Calculated properties

* orthorhombic Rb<sub>3</sub>SbS<sub>4</sub> (space group Pnma): r2SCAN+rVV10 nearest neighbours (Sb–S) 2.33 Å, nearest neighbours (Rb–S) 3.21 Å
* trigonal CaAu<sub>2</sub>Zn<sub>2</sub>Ga (space group P-3m1): r2SCAN nearest neighbours (Au–Zn) 2.55 Å, nearest neighbours (Zn–Ga) 2.90 Å, nearest neighbours (Ca–Au) 3.21 Å
* tetragonal LaFe<sub>4</sub>Si<sub>4</sub> (space group I4/m): r2SCAN nearest neighbours (Fe–Si) 2.30 Å, nearest neighbours (La–Si) 3.16 Å
* orthorhombic Zr<sub>2</sub>NbC<sub>3</sub> (space group Pnma): r2SCAN nearest neighbours (Nb–C) 2.27 Å, nearest neighbours (Zr–C) 2.31 Å
* Dy-Fe-Al compound DyFe4Al8 (space group I4/mmm): r2SCAN nearest neighbours (Fe–Fe) 2.50 Å, nearest neighbours (Fe–Al) 2.52 Å, nearest neighbours (Dy–Al) 2.97 Å
* orthorhombic Cr<sub>4</sub>AsP<sub>3</sub> (space group Pmm2): r2SCAN nearest neighbours (Cr–P) 2.40 Å, nearest neighbours (Cr–As) 2.52 Å
* Cu10ZnFe4Sn5S20 (space group I-42m): r2SCAN nearest neighbours (Cu–S) 2.29 Å, nearest neighbours (Fe–S) 2.31 Å, nearest neighbours (Zn–S) 2.35 Å, nearest neighbours (Sn–S) 2.44 Å
* Ba3CaRh2O9 (space group C2/c): r2SCAN nearest neighbours (Rh–O) 1.90 Å, nearest neighbours (Ca–O) 2.23 Å, nearest neighbours (Ba–O) 2.80 Å
* monoclinic Ba<sub>5</sub>Pd<sub>2</sub>Zn<sub>5</sub> (space group C2/m): r2SCAN nearest neighbours (Pd–Zn) 2.55 Å, nearest neighbours (Ba–Zn) 3.34 Å, nearest neighbours (Zn–Zn) 3.38 Å
* thallium bismuth uranium selenide Tl3Bi3USe8 (space group R-3m): r2SCAN+rVV10 nearest neighbours (U–Se) 2.86 Å, nearest neighbours (Bi–Se) 2.94 Å, nearest neighbours (Tl–Se) 3.24 Å
* orthorhombic Ti<sub>2</sub>Bi (space group Cmcm): r2SCAN nearest neighbours (Ti–Bi) 2.90 Å, nearest neighbours (Ti–Ti) 2.92 Å
* monoclinic Ce<sub>2</sub>PuI<sub>6</sub> (space group C2/m): r2SCAN+rVV10 nearest neighbours (Pu–I) 3.17 Å, nearest neighbours (Ce–I) 3.21 Å
* orthorhombic AgRhF<sub>4</sub> (space group Cmmm): r2SCAN nearest neighbours (Rh–F) 1.97 Å, nearest neighbours (Ag–F) 2.35 Å
* Y8PtCu2 (space group C2/m): r2SCAN nearest neighbours (Y–Cu) 2.73 Å, nearest neighbours (Y–Pt) 2.94 Å
* orthorhombic ScZr<sub>5</sub>Ru<sub>6</sub> (space group Cmmm): r2SCAN nearest neighbours (Zr–Ru) 2.80 Å, nearest neighbours (Sc–Ru) 2.82 Å
* hexagonal Ca<sub>10</sub>Si<sub>3</sub>O<sub>12</sub>(SO<sub>4</sub>)<sub>3</sub>F<sub>2</sub> (space group P-6): r2SCAN nearest neighbours (S–O) 1.47 Å, nearest neighbours (Si–O) 1.63 Å, nearest neighbours (Ca–O) 2.26 Å, nearest neighbours (Ca–F) 2.28 Å